| crystal | symmetry | system | method | result |
|---|---|---|---|---|
| Co6ZrSi4 | P-6m2 | neutral H interstitial, 33-atom cell | DFT (r2SCAN) | electronic density of states near the Fermi level (within about 0.4 eV) 0.589 states/eV per atom |
| Ba-Pt-Bi compound BaPtBi$_3$ | #1 | K at the Ba position, 1/6 substitution | DFT (r2SCAN) | electronic density of states near the Fermi level (within about 0.4 eV) 0.471 states/eV per atom |
| SrHfP2 | R3m | - | hybrid DFT (HSE06) | electronic density of states near the Fermi level (within about 0.4 eV) 0.078 states/eV per atom |
| Zr-Ni-Al compound Zr$_3$Ni$_8$Al | #8 | - | DFT (r2SCAN) | electronic density of states near the Fermi level (within about 0.4 eV) 0.721 states/eV per atom |
| Sc5Sb4Bi | Immm | neutral Sc vacancy (site 2 of 3), 30-atom cell | hybrid DFT (HSE06) | electronic density of states near the Fermi level (within about 0.4 eV) 0.239 states/eV per atom |
| HfNiP | P-6m2 | - | r²SCAN+rVV10 | electronic density of states near the Fermi level (within about 0.4 eV) 0.455 states/eV per atom |
| Ba-Rh-Ag compound Ba$_4$Rh$_2$Ag | #122 | In at the Ag position, 1/4 substitution | DFT (r2SCAN) | electronic density of states near the Fermi level (within about 0.4 eV) 0.485 states/eV per atom |
| Nb$_5$Se$_2$ (niobium selenide) | #139 | - | r²SCAN+D3(BJ) | electronic density of states near the Fermi level (within about 0.4 eV) 0.663 states/eV per atom |
| Zr-Pd-Au compound Zr$_2$PdAu | #123 | - | DFT (PBEsol) | electronic density of states near the Fermi level (within about 0.4 eV) 0.975 states/eV per atom |
| LaPdPb | P31m | In substituting for Pb, 1 in 9 | DFT (r2SCAN) | electronic density of states near the Fermi level (within about 0.4 eV) 0.408 states/eV per atom |
| Co-Ni-Ga compound Co$_2$NiGa$_3$ | #123 | - | DFT (r2SCAN) | electronic density of states near the Fermi level (within about 0.4 eV) 0.500 states/eV per atom |
| TiTaN (titanium tantalum nitride) | #156 | Zr at the Ti position, 11.1% Zr doping | DFT (r2SCAN) | electronic density of states near the Fermi level (within about 0.4 eV) 0.278 states/eV per atom |
| Ge2MnSe4 | R-3m | Ta substituting for Mn, 1 in 4 | DFT (PBEsol) | electronic density of states near the Fermi level (within about 0.4 eV) 0.357 states/eV per atom; spin polarization ratio near the Fermi energy 36.54 %; net magnetic moment of the simulation cell (spin only) 11.43 μB; highest spin magnetic moment among all atomic sites 4.109 μB |
| Zr-Fe compound Zr$_3$Fe | #123 | Mn at the Fe position, 1/8 substitution | DFT (PBEsol) | electronic density of states near the Fermi level (within about 0.4 eV) 1.143 states/eV per atom; spin polarization ratio near the Fermi energy 1.64 %; net magnetic moment of the simulation cell (spin only) 2.714 μB; highest spin magnetic moment among all atomic sites 0.734 μB |
| Mg-Zr-Ga compound Mg$_3$Zr$_2$Ga$_3$ | #47 | Li at the Mg position (site 1 of 3), 1/12 substitution | DFT (r2SCAN) | electronic density of states near the Fermi level (within about 0.4 eV) 0.327 states/eV per atom |
| TiTaC$_2$ (titanium tantalum carbide) | #141 | - | DFT (PBEsol) | electronic density of states near the Fermi level (within about 0.4 eV) 0.279 states/eV per atom |